DFT results

Calculations on La2ScPt4Zn3 in P-4m2 with r²SCAN yield a Pt 5d PDOS per atom integrated over occupied states of 9.1, an occupied Pt 5d band center relative to the Fermi level of -3.50 eV, a Zn 3d PDOS per atom integrated over occupied states of 9.9 and an occupied Zn 3d band center relative to the Fermi level of -7.39 eV.

With r²SCAN, we obtain for SrLa2Zn2Ga2 in R-3m a La 5d PDOS per atom integrated over occupied states of 2.5, an occupied La 5d band center relative to the Fermi level of -2.15 eV, a La 4f PDOS per atom integrated over occupied states of 0.2, an occupied La 4f band center relative to the Fermi level of -1.17 eV, a Zn 3d PDOS per atom integrated over occupied states of 9.9 and an occupied Zn 3d band center relative to the Fermi level of -7.61 eV.

With r²SCAN, we obtain for Y6Rh2Ge in Immm an Y 4d PDOS per atom integrated over occupied states of 2.0, an occupied Y 4d band center relative to the Fermi level of -1.81 eV, a Rh 4d PDOS per atom integrated over occupied states of 8.4, an occupied Rh 4d band center relative to the Fermi level of -2.78 eV, a Ge 4s PDOS per atom integrated over occupied states of 1.4 and an occupied Ge 4s band center relative to the Fermi level of -8.55 eV.

Calculations on La3Ni8Au in R3m with r²SCAN yield a La 5d PDOS per atom integrated over occupied states of 2.6, an occupied La 5d band center relative to the Fermi level of -2.86 eV, a La 4f PDOS per atom integrated over occupied states of 0.3, an occupied La 4f band center relative to the Fermi level of -1.85 eV, a Ni 3d PDOS per atom integrated over occupied states of 8.9 and an occupied Ni 3d band center relative to the Fermi level of -1.70 eV.

Calculations on Fe2Pd8Sb in C2/m with r²SCAN yield a Fe 3d PDOS per atom integrated over occupied states of 6.4, an occupied Fe 3d band center relative to the Fermi level of -4.00 eV, a Pd 4d PDOS per atom integrated over occupied states of 9.4, an occupied Pd 4d band center relative to the Fermi level of -3.01 eV, a Sb 5s PDOS per atom integrated over occupied states of 1.6 and an occupied Sb 5s band center relative to the Fermi level of -10.22 eV.

Calculations on In6TeO12 in R-3 with r²SCAN yield an In 5s PDOS per atom integrated over occupied states of 0.5, a VBM-referenced center of mass of the occupied In 5s partial DOS of -4.50 eV, an In 5p PDOS per atom integrated over occupied states of 0.7, a VBM-referenced center of mass of the occupied In 5p partial DOS of -2.82 eV, a Te 5s PDOS per atom integrated over occupied states of 0.7 and a VBM-referenced center of mass of the occupied Te 5s partial DOS of -9.04 eV.

With r²SCAN, we obtain for HfTaV2Ge2 in P4mm a Ge 4s PDOS per atom integrated over occupied states of 1.3, an occupied Ge 4s band center relative to the Fermi level of -9.86 eV, a Ge 4p PDOS per atom integrated over occupied states of 3.1 and an occupied Ge 4p band center relative to the Fermi level of -3.76 eV.

Calculations on MnPd6As in P4/mmm with r²SCAN yield a Mn 3d PDOS per atom integrated over occupied states of 5.4, an occupied Mn 3d band center relative to the Fermi level of -2.94 eV, a Pd 4d PDOS per atom integrated over occupied states of 9.3, an occupied Pd 4d band center relative to the Fermi level of -2.75 eV, an As 4s PDOS per atom integrated over occupied states of 1.8 and an occupied As 4s band center relative to the Fermi level of -11.20 eV.

With r²SCAN, we obtain for V4W2Al3C3 in C2/c a V 3d PDOS per atom integrated over occupied states of 3.9, an occupied V 3d band center relative to the Fermi level of -2.71 eV, a W 5d PDOS per atom integrated over occupied states of 4.9, an occupied W 5d band center relative to the Fermi level of -3.86 eV, an Al 3p PDOS per atom integrated over occupied states of 2.3 and an occupied Al 3p band center relative to the Fermi level of -3.77 eV.

With r²SCAN, we obtain for TiPdPtCu in F-43m a Cu 3d PDOS per atom integrated over occupied states of 9.7 and an occupied Cu 3d band center relative to the Fermi level of -2.63 eV.

With r²SCAN, we obtain for Y2PtGe in P21/m a Ge 4p PDOS per atom integrated over occupied states of 3.3 and an occupied Ge 4p band center relative to the Fermi level of -2.28 eV.

With r²SCAN, we obtain for Li8La7Ge10 in Cmmm a La 5d PDOS per atom integrated over occupied states of 2.1, an occupied La 5d band center relative to the Fermi level of -1.89 eV, a La 4f PDOS per atom integrated over occupied states of 0.1, an occupied La 4f band center relative to the Fermi level of -1.19 eV, a Ge 4s PDOS per atom integrated over occupied states of 1.4 and an occupied Ge 4s band center relative to the Fermi level of -7.85 eV.

With r²SCAN, we obtain for Mg2CoRh9 in P4/mmm a Co 3d PDOS per atom integrated over occupied states of 7.6, an occupied Co 3d band center relative to the Fermi level of -2.95 eV, a Rh 4d PDOS per atom integrated over occupied states of 8.3 and an occupied Rh 4d band center relative to the Fermi level of -2.63 eV.

With r²SCAN, we obtain for Ac(SeO4)Cl in C2/m a Cl 3p PDOS per atom integrated over occupied states of 5.4, a VBM-referenced center of mass of the occupied Cl 3p partial DOS of -0.74 eV, an O 2p PDOS per atom integrated over occupied states of 4.7 and a VBM-referenced center of mass of the occupied O 2p partial DOS of -2.89 eV.

With r²SCAN, we obtain for Ta5GaAlSn in Fmmm an Al 3p PDOS per atom integrated over occupied states of 2.4, an occupied Al 3p band center relative to the Fermi level of -3.36 eV, a Sn 5s PDOS per atom integrated over occupied states of 1.2, an occupied Sn 5s band center relative to the Fermi level of -8.67 eV, a Sn 5p PDOS per atom integrated over occupied states of 2.9 and an occupied Sn 5p band center relative to the Fermi level of -3.67 eV.

With r2SCAN+U, we obtain for alpha-Co2SiO4 a Co 3d PDOS per atom integrated over occupied states of 7.2, a VBM-referenced center of mass of the occupied Co 3d partial DOS of -2.76 eV, a Si 3p PDOS per atom integrated over occupied states of 0.9, a VBM-referenced center of mass of the occupied Si 3p partial DOS of -5.50 eV, an O 2p PDOS per atom integrated over occupied states of 5.2 and a VBM-referenced center of mass of the occupied O 2p partial DOS of -3.98 eV.

With r²SCAN, we obtain for CePaN2Se in I4mm a Ce 5d PDOS per atom integrated over occupied states of 1.5, an occupied Ce 5d band center relative to the Fermi level of -4.03 eV, a Ce 4f PDOS per atom integrated over occupied states of 1.1, an occupied Ce 4f band center relative to the Fermi level of -0.89 eV, a Pa 6d PDOS per atom integrated over occupied states of 1.9 and an occupied Pa 6d band center relative to the Fermi level of -4.46 eV.

Calculations on Mn2AgAu9 in P4/mmm with r²SCAN yield a Mn 3d PDOS per atom integrated over occupied states of 5.4, an occupied Mn 3d band center relative to the Fermi level of -3.81 eV, an Ag 4d PDOS per atom integrated over occupied states of 9.9, an occupied Ag 4d band center relative to the Fermi level of -4.59 eV, an Au 5d PDOS per atom integrated over occupied states of 9.7 and an occupied Au 5d band center relative to the Fermi level of -4.66 eV.

With r2SCAN+rVV10, we obtain for C8H10N4NiO6 in P21/c a N 2p PDOS per atom integrated over occupied states of 3.6, a VBM-referenced center of mass of the occupied N 2p partial DOS of -5.83 eV, a H 1s PDOS per atom integrated over occupied states of 0.5 and a VBM-referenced center of mass of the occupied H 1s partial DOS of -7.92 eV.

With r²SCAN, we obtain for VZnAl2 in P4/mmm a V 3d PDOS per atom integrated over occupied states of 4.2, an occupied V 3d band center relative to the Fermi level of -1.72 eV, a Zn 3d PDOS per atom integrated over occupied states of 9.9, an occupied Zn 3d band center relative to the Fermi level of -7.95 eV, an Al 3p PDOS per atom integrated over occupied states of 2.6 and an occupied Al 3p band center relative to the Fermi level of -4.10 eV.

With r2SCAN+U, we obtain for CoTi(PO4)2 in P1 an O 2p PDOS per atom integrated over occupied states of 5.0 and a VBM-referenced center of mass of the occupied O 2p partial DOS of -4.45 eV.

Calculations on CoGaF5 in C2/c with r2SCAN+U yield a Co 3d PDOS per atom integrated over occupied states of 7.1, a VBM-referenced center of mass of the occupied Co 3d partial DOS of -2.14 eV, a Ga 4s PDOS per atom integrated over occupied states of 0.4, a VBM-referenced center of mass of the occupied Ga 4s partial DOS of -7.43 eV, a Ga 4p PDOS per atom integrated over occupied states of 0.5 and a VBM-referenced center of mass of the occupied Ga 4p partial DOS of -5.18 eV.

Calculations on Ta10TeSe3 in P4mm with r2SCAN+rVV10 yield a Ta 5d PDOS per atom integrated over occupied states of 4.0, an occupied Ta 5d band center relative to the Fermi level of -2.31 eV, a Te 5s PDOS per atom integrated over occupied states of 1.8, an occupied Te 5s band center relative to the Fermi level of -12.28 eV, a Te 5p PDOS per atom integrated over occupied states of 4.1 and an occupied Te 5p band center relative to the Fermi level of -4.25 eV.

With r²SCAN, we obtain for Ti5Ga2Sn in I4/mcm a Sn 5s PDOS per atom integrated over occupied states of 1.4, an occupied Sn 5s band center relative to the Fermi level of -8.21 eV, a Sn 5p PDOS per atom integrated over occupied states of 3.3 and an occupied Sn 5p band center relative to the Fermi level of -2.89 eV.

Calculations on Nb12Zn3Sn in Pmmm with r²SCAN yield a Nb 4d PDOS per atom integrated over occupied states of 4.4, an occupied Nb 4d band center relative to the Fermi level of -1.87 eV, a Zn 3d PDOS per atom integrated over occupied states of 9.9, an occupied Zn 3d band center relative to the Fermi level of -7.07 eV, a Sn 5s PDOS per atom integrated over occupied states of 1.2 and an occupied Sn 5s band center relative to the Fermi level of -8.54 eV.

With r2SCAN+rVV10, we obtain for Tl4Bi3SbSe8 in R-3m a Tl 6s PDOS per atom integrated over occupied states of 1.9, a VBM-referenced center of mass of the occupied Tl 6s partial DOS of -5.10 eV, a Tl 6p PDOS per atom integrated over occupied states of 1.0, a Bi 6s PDOS per atom integrated over occupied states of 2.0, a VBM-referenced center of mass of the occupied Bi 6s partial DOS of -10.76 eV and a Bi 6p PDOS per atom integrated over occupied states of 2.3.

With r2SCAN+rVV10, we obtain for NiBr2F8 in P-1 a Ni 3d PDOS per atom integrated over occupied states of 8.2, a VBM-referenced center of mass of the occupied Ni 3d partial DOS of -1.25 eV, a Br 4p PDOS per atom integrated over occupied states of 3.3, a VBM-referenced center of mass of the occupied Br 4p partial DOS of -4.45 eV, a F 2p PDOS per atom integrated over occupied states of 5.4 and a VBM-referenced center of mass of the occupied F 2p partial DOS of -3.82 eV.

With r²SCAN, we obtain for Ba2Mg4InGe3 in P-4m2 a Ge 4s PDOS per atom integrated over occupied states of 1.7, an occupied Ge 4s band center relative to the Fermi level of -8.01 eV, a Ge 4p PDOS per atom integrated over occupied states of 4.1 and an occupied Ge 4p band center relative to the Fermi level of -1.77 eV.

With r²SCAN, we obtain for Y2Ir9B6 in P6/mmm an Y 4d PDOS per atom integrated over occupied states of 1.8, an occupied Y 4d band center relative to the Fermi level of -3.16 eV, an Ir 5d PDOS per atom integrated over occupied states of 7.8, an occupied Ir 5d band center relative to the Fermi level of -3.63 eV, a B 2p PDOS per atom integrated over occupied states of 2.6 and an occupied B 2p band center relative to the Fermi level of -5.21 eV.

Calculations on ZrCrSi2 in Pbam with r²SCAN yield a Zr 4d PDOS per atom integrated over occupied states of 3.2, an occupied Zr 4d band center relative to the Fermi level of -2.67 eV, a Cr 3d PDOS per atom integrated over occupied states of 5.3, an occupied Cr 3d band center relative to the Fermi level of -2.30 eV, a Si 3p PDOS per atom integrated over occupied states of 2.8 and an occupied Si 3p band center relative to the Fermi level of -3.64 eV.

With r2SCAN+rVV10, we obtain for CsK2RhCl6 in Pmmn a Cs 5p PDOS per atom integrated over occupied states of 6.0, a VBM-referenced center of mass of the occupied Cs 5p partial DOS of -7.49 eV, a K 3p PDOS per atom integrated over occupied states of 6.0, a VBM-referenced center of mass of the occupied K 3p partial DOS of -12.48 eV, a Rh 4d PDOS per atom integrated over occupied states of 7.6 and a VBM-referenced center of mass of the occupied Rh 4d partial DOS of -1.91 eV.

Calculations on NaAg2CuCl5 in Cmc21 with r2SCAN+U+rVV10 yield an Ag 4d PDOS per atom integrated over occupied states of 9.9, an occupied Ag 4d band center relative to the Fermi level of -2.10 eV, a Cu 3d PDOS per atom integrated over occupied states of 9.4, an occupied Cu 3d band center relative to the Fermi level of -3.67 eV, a Cl 3p PDOS per atom integrated over occupied states of 5.6 and an occupied Cl 3p band center relative to the Fermi level of -2.94 eV.